1. RhAl(110) slab with Al/Rh termination and a C₂H₄ adsorbate layer, surface cell area 1.01 nm²: r2SCAN+rVV10//rev-vdW-DF2 (remark: not checked against measurements) adsorption energy per adsorbate averaged over the adlayer, 1.0 per square nanometre, negative if bound -1.27 eV, adsorption energy per adsorbate averaged over the adlayer, 2.0 per square nanometre, negative if bound -1.29 eV, adsorption energy per adsorbate averaged over the adlayer, 3.0 per square nanometre, negative if bound -1.20 eV, adsorption energy per adsorbate averaged over the adlayer, 4.0 per square nanometre, negative if bound -1.14 eV, adsorption energy per adsorbate averaged over the adlayer, 4.9 per square nanometre, negative if bound -1.04 eV, adsorption energy per adsorbate averaged over the adlayer, 5.9 per square nanometre, negative if bound -1.00 eV